Computed values

amorphous phase of In-Ga-Zn-O with 2:1:2 cation stoichiometry, metal with a share of the trapped electrons at an O vacancy holding one H (charge -1; with two electrons trapped on metals) by DFT (r2SCAN) (remark: such values missed their lab check; a learned potential made the glass; most sites may ionize in a larger cell; some sites aren't minima in HSE06; some sites include a lasting rearrangement of the glass; most sites are probably less stable than at charge +1) => mean abs(C_Q) of ⁷¹Ga for 5 sites with Ga as that atom 22.9 MHz, minimum magnitude of C_Q(⁷¹Ga) over 5 such Ga sites 15.3 MHz, absolute ⁷¹Ga C_Q (highest of 5 sites where that metal is Ga) 28.5 MHz, std. dev. (1σ) of abs(C_Q) for ⁷¹Ga over 5 sites where the atom is Ga 5.4 MHz
clean Ru(0001), reaction Hf(NEtMe)4 → C12H31HfN4* + H* (by C-H scission; Hf(NEtMe)4 = tetrakis(ethylmethylamido)hafnium) at a full inhibitor layer of 3-hexyne (bound by hexyne → C6H9* + ½ H2; 3.2 per nm²), 1.57 nm² cell by r2SCAN+rVV10 => r‡(C–H) for the reacting atoms 1.54 Å, r‡(H–Ru) for the reacting atoms 2.48 Å, r‡(C–Ru) for the reacting atoms 2.31 Å
InGaZnO$_{4}$ in a low-density amorphous state at 5.53 g/cm³, O atom (bonded to 1 In, 1 Ga and 1 Zn at 1.81 to 2.10 Å) (the higher in coupling of 2 such), defect-free, quenched sample 1 by DFT (r2SCAN) (remark: such values missed their lab check; a learned potential made the glass) => ¹⁷O quadrupolar coupling constant C_Q 5.02 MHz, EFG asymmetry parameter η 0.27
reaction Cu(dmap)2* → Cu(CH3N(CH3)CH2C(CH3)O)(dmap)* + H* on Al-terminated θ-CuAl2(001) precovered with 1.6 dmap per nm², 1.83 nm² cell, dmap: 1-dimethylamino-2-propoxide by r2SCAN+rVV10//rev-vdW-DF2 (remark: the same calculation in rev-vdW-DF2 missed its lab check on clean surfaces' barriers; the layer rearranges into a higher form than its reference, and a lower one may exist) => E$_{TS}$ − E$_{IS}$, with the adsorbed reactant as initial state 1.21 eV, transition-state energy relative to the gas-phase reactant -1.96 eV
gas-phase reaction WH2Cp2 → WCp2 + H2 by r2SCAN-D4//PBE0-D3(BJ) (remark: not checked against measurements) => ΔH_298K of reaction 175.6 kJ/mol
polar orthorhombic (Pca21) HfO$_{2}$ with La on 6.25% of the cation sites and compensating vacancies on 1.56% of the O sites, (111) film at +2% biaxial strain, one quasi-random Hf30La2O63 cell by r2SCAN+rVV10 => Z*(La), mean 4.26 e, Z*(Hf), mean 5.18 e, Z*(O), mean -2.60 e
CH$_{3}$CCH$_{2}$ adsorbed on the Mo(110) surface by rev-vdW-DF2 (remark: this method missed its lab check; some starts fell apart, so it may be short-lived) => ΔE$_{form}$ (ref. CH$_{4}$(g) and H$_{2}$(g)) 1.28 eV
non-polar orthorhombic (Pbcn) HfO2 with Al on 12.5% of the cation sites and compensating vacancies on 3.12% of the O sites, with the dopants filling adjacent cation planes in turn, normal to the polar phase's c axis, stress-free, Hf28Al4O62 cell by HSE06 on r2SCAN+rVV10 geometries (remark: not checked against measurements) => energy of the highest filled state with respect to the polar Pca2_1 phase's, with the anions as the alignment reference -0.30 eV, conduction-band offset relative to the polar Pca21 phase (anion-aligned) -0.34 eV
bare anatase TiO2(101), ordered monolayer of the phosphonic acid C12H27O3P (R-PO(OH)2 → RPO3H* + H*, R = dodecyl, H* on a surface anion) by optB88-vdW on rev-vdW-DF2 geometries (remark: not checked against measurements; a small difference, which magnifies errors; at one density or more, protons moved, so the layer isn't quite the equation's product) => incremental reaction energy per added molecule (3.45 → 5.17 nm⁻², negative if exothermic) -2.9 eV
gas-phase reaction Zr(nBu)Cl3 → ZrCl3 + nBu by a collision-limit estimate on ωB97M(2)//PBE0-D3(BJ) (remark: not checked against measurements) => log10 of the upper-bound first-order rate constant (s⁻¹) in the high-pressure limit at 200 °C -11.8, log10 of the upper-bound first-order rate constant (s⁻¹) in the high-pressure limit at 300 °C -6.3, log10 of the upper-bound first-order rate constant (s⁻¹) in the high-pressure limit at 400 °C -2.5
Si$_{46}$N$_{32}$C$_{26}$H$_{28}$ model of a-SiCN:H at 21 at% H, reaction Si-C + NH3 → Si-NH2 + H-C of one molecule with one Si-C bond, at one 1.9 Å bond picked as typical, with the attacked Si bonded to 2 N and 2 C, and the leaving C to 2 H and 2 Si at angles of 107°, 110° and 112° to the bond, in the product by r2SCAN+rVV10 (remark: the glass is a bond-switching model) => attacked-Si Bader charge 3.04 e, Bader effective charge of the departing C atom -0.70 e, q$_{Bader}$(N of the molecule) -1.68 e, Bader charge of the transferred hydrogen 0.01 e
non-crystalline SiO$_{2}$ with 4.1 surface OH groups per square nanometer, reaction Mo(cht)(CO)3 → Mo(cht)(CO)2* + CO (Mo(cht)(CO)3 = tricarbonyl(cycloheptatriene)molybdenum) at a full inhibitor layer of acetic acid (bound by AcOH + OH* → C2H3O2* + H2O; 3.4 per nm²), less one molecule per cell,, 1.45 nm² cell, gas at 10 Pa by transition-state theory on optB88-vdW//r2SCAN+rVV10 (remark: not checked against measurements; from a constrained structure, not a true saddle; one patch of a glass that a learned potential made; the slab has a lower form; with estimated vibrations) => base-10 logarithm of the unimolecular rate constant from the adsorbed state in s⁻¹ at 250 °C -8.2
dissociative electron attachment to gas-phase C$_{2}$F$_{3}$I forming CF$_{2}$⁻ and CFI, parent molecule: trifluoroiodoethylene by r2SCAN-D4//ωB97X-D3(BJ) (remark: not checked against measurements) => minimum energy thermochemically required for the reaction at 0 K 3.41 eV
amorphous MoO$_{3}$, OH coverage 4.1 nm⁻² (native MoOx model), reaction O-H* + Mo(NMe2)4 → O-Mo(NMe2)3* + HNMe2 (Mo(NMe2)4 = tetrakis(dimethylamido)molybdenum), 1.46 nm² cell by rev-vdW-DF2//r2SCAN+rVV10 (remark: r2SCAN+rVV10 missed its lab check on barriers; a higher saddle may lie on the way; a structure isn't fully relaxed; an unconfirmed saddle; one patch of a glass that a learned potential made) => E$_{TS}$ − E$_{IS}$, with the adsorbed state as initial state (IS) 0.79 eV, E$_{TS}$ relative to the separated reactants -2.37 eV
bare TiN(100), MoCl5 adsorbed on a full inhibitor layer of trimethoxy(phenyl)silane (bound by SiPh(OMe)3 → SiC8H11O2* + CH3O*; 1.1 per nm²), 1.78 nm² cell by transition-state theory on rev-vdW-DF2//r2SCAN+rVV10 (remark: not checked against measurements; its electronic state is in doubt; with estimated vibrations) => activation energy for molecular desorption from the Arrhenius equation at 400 °C 6.05 eV, log10(k$_{des}$/s⁻¹) for molecular desorption at 250 °C -39.0, log10(k$_{des}$/s⁻¹) for molecular desorption at 400 °C -26.0, log10(k$_{des}$/s⁻¹) for molecular desorption at 550 °C -17.8
random wurtzite Al0.917B0.083N alloy by DFT (r2SCAN) => mean Bader partial charge of Al 2.50 e, mean Bader partial charge of B 2.18 e, mean Bader partial charge of N -2.47 e